Formula; Space group; System; measured; Theory; Remark; Result
SnNa4Se4; No. 114; (001) facet, 10.9 Å thick; -; DFT-PBEsol; -; CBM depth below vacuum 4.0 eV
ZnP2; No. 33; (100) facet, 9.2 Å thick; bulk ZnP2 (black modification (type 2)): band gap = 1.6 eV (single crystal, 2 K, from C exciton series, E parallel to c); PBEsol+D3(BJ); -; computed electronic band gap 1.2 eV
Cu3AuPd2; No. 123; (110) facet, 4.3 Å thick; -; HSE12s; -; computed electronic band gap 0.0 eV
Co3MoSi5; No. 156; -; -; DFT (r2SCAN); -; E_f -0.4 eV/atom
NiSi; No. 59; (100) facet, 8.8 Å thick; bulk NiSi (Pnma): band gap = 0 eV (metallic, no gap); WC; -; computed electronic band gap 0.0 eV
Ru6Nb2TaTi3; No. 164; neutral Ti vacancy (site 2 of 2), 36 atoms per supercell; -; HSE12s; -; D(E) averaged from about 0.4 eV below to about 0.4 eV above EF 0.375 states/eV per atom
Al4P2AsSb; No. 38; neutral As-on-Sb antisite defect, 48-site supercell, all Δμ = 0 relative to the elemental phases; -; optB88-vdW; doubtful: it includes the strain energy of another functional's geometry; defect formation enthalpy ΔHf -1.2 eV
CuRu3Ta2Ti2; No. 160; Pt replacing Cu, sublattice concentration 1/4; -; DFT-PBEsol; -; D(E) averaged from about 0.4 eV below to about 0.4 eV above EF 0.819 states/eV per atom
HP2-SiS2; No. 14; -; -; evGW0@r²SCAN; -; "computed maximum gap around the Fermi energy 4.598 eV; computed electronic gap between occupied and empty levels 4.598 eV"
La4YCu5; P4/mmm; (110) surface, 7.5 Å film; -; hybrid DFT (HSE06); -; computed electronic band gap 0.0 eV
ZnTa2O6; P42/mnm; Cd substituting for Ta, 1 in 8; undoped ZnTa2O6 (Pbcn): band gap = 4.36 eV; hybrid DFT (HSE06); -; "computed maximum gap around the Fermi energy 2.811 eV; computed electronic gap between occupied and empty levels 0.000 eV; net μ_spin per cell 3 Bohr magnetons; highest spin magnetic moment among all atomic sites 0.368 Bohr magnetons"
In4P3Sb; No. 1; Se replacing Sb (site 1 of 2), sublattice concentration 1/4; -; mBEEF; -; computed electronic gap between occupied and empty levels 0.000 eV
AgAu2RhSc4; No. 166; (10-10) facet, 5.4 Å thick; -; SevenNet-l3i5 (machine-learned potential); -; surface energy σ 0.9 J m-2
MgCd3Te4; Amm2; Zn substituting for Cd (site 1 of 2), 1 in 12; -; GAM; -; "computed maximum gap around the Fermi energy 0.811 eV; computed electronic gap between occupied and empty levels 0.811 eV"
Sn5Ge7; No. 8; Sb replacing Sn (site 2 of 5), sublattice concentration 1/10; -; HISS; -; D(E) averaged from about 0.4 eV below to about 0.4 eV above EF 0.169 states/eV per atom
MgLuAlO4; R3m; (11-20) surface, 8.4 Å film; -; BEEF-vdW; -; ionization potential 5.7 eV